DFT results

crystal  symmetry  functional  E_f [eV per atom]
BaCu3O4  Cmmm  MACE-MPA-0 (machine-learned potential)  -1.23